1. Au<sub>4</sub>Ga<sub>3</sub>Sb<sub>3</sub> (P3m1, no. 156): r²SCAN formation energy -0.07 eV/atom
2. Cs<sub>2</sub>RhF<sub>5</sub> (P4/mmm, no. 123): HSE06 (remark: doubtful: it includes the strain energy of another functional's geometry) formation energy -2.44 eV/atom
3. TaV<sub>2</sub>Ni<sub>6</sub>Zn<sub>3</sub> (Cmmm, no. 65): r2SCAN+rVV10 formation energy -0.23 eV/atom
4. Mo<sub>2</sub>AlN (P6<sub>3</sub>/mmc, no. 194): PBEsol formation energy -0.32 eV/atom
5. Pb<sub>3</sub>Sn<sub>2</sub>CdS<sub>6</sub> (C2/m, no. 12): r²SCAN formation energy -0.59 eV/atom
6. WMoRu2 (P4/mmm): HSE06 (remark: doubtful: it includes the strain energy of another functional's geometry) formation energy 0.09 eV/atom
7. Nb<sub>3</sub>Se<sub>2</sub>Te<sub>4</sub> (P-6m2, no. 187): rev-vdW-DF2 formation energy -0.55 eV/atom
8. PdCo4Ag (F-43m): MS-B86bl (remark: doubtful: it includes the strain energy of another functional's geometry) formation energy 0.11 eV/atom
9. AuSi (P6<sub>3</sub>/mmc, no. 194): PET-OMat-S (machine-learned potential) formation energy 0.15 eV/atom
10. CaSiF6 (R-3): HSE06 (remark: doubtful: it relaxed to a cell whose proportions differ from the given one's by over 8%) formation energy -3.67 eV/atom [experiment: CaSiF6 (tetragonal): formation enthalpy -2824 kJ/mol, or -3.659 eV/atom (298.15 K)]
11. In5GaP6 (P3m1): PET-OMAD-S (machine-learned potential) formation energy -0.21 eV/atom
12. MoSi<sub>2</sub> (Cmcm, no. 63): RPA@r2SCAN formation energy -0.15 eV/atom [experiment: MoSi2 (tetragonal, I4/mmm): formation enthalpy -131.9 kJ/mol, or -0.4557 eV/atom]